{"formula": "FeCoPd4", "sg": "P4/mmm", "xc": "PBEsol+DMFT", "highest long-lived on-site d-electron moment in the paramagnetic (PM) phase [μB]": 2.938, "maximum short-time (τ = 0) d-shell moment [μB]": 3.065}
{"formula": "KRhF₆", "sg": "R3̄, rhombohedral", "case": "(112̄0) slab, 3.7 Å thick film", "xc": "r2SCAN", "average nearest-neighbor distance [Å]": 1.967, "slab thickness between the outermost nuclei [Å]": 2.628, "shortest interatomic distance d_min [Å]": 1.857}
{"formula": "MgZnO₂", "sg": "Cmmm, orthorhombic", "case": "N_O center (site 3 of 4), 1 out of 12", "xc": "PBEsol", "ΔE_sub [eV]": 4.7}
{"formula": "CdZn₇S₇Se", "sg": "Pm, monoclinic", "case": "V_S× center (site 7 of 7), relative to the pure elements, supercell of 32 atoms", "xc": "r2SCAN", "E_f [eV]": 4.0}